Simulation summary

We ran r2SCAN+D3(BJ) on C8H6N2O2Te4 (space group #2) (+2% (010) biaxial strain) and found that its longest distance from H to its first shell of neighbours is 1.091 Å. We ran HSE06+D3 on C14H10N4O4 (space group #2) (P = 0.5 GPa) and found that its longest distance from H to its first shell of neighbours is 1.082 Å and its change in volume is -3.990 %. We ran HSE06+D3 on C10H5Cl2NO2 (space group #2) and found that its longest distance from H to its first shell of neighbours is 1.085 Å. We ran r2SCAN+rVV10 on C6H6Cl6FeO9Ru2 (space group P-1) (at 1.5 GPa) and found that its longest distance from H to its first shell of neighbours is 0.996 Å and its change in volume is -7.477 %. We ran HSE06+D3 on C7H4Cl2O (space group P21) (+3% biaxial strain in the (001) plane) and found that its longest distance from H to its first shell of neighbours is 1.106 Å and its strain normal to the (001) plane is -2.863 %. We ran HSE06+D3 on C6H11NSe5 (space group #1) (P = 6 GPa) and found that its longest distance from H to its first shell of neighbours is 1.504 Å and its change in volume is -22.02 %. When C22H17N (space group #5) (P = 4 GPa) is calculated with HSE06+D3, the longest distance from H to its first shell of neighbours is 1.080 Å and the change in volume is -16.39 %. We ran HSE06+D3 on C14H14N4O4 (space group #2) (P = 1 GPa) and found that its longest distance from H to its first shell of neighbours is 1.092 Å and its change in volume is -6.114 %.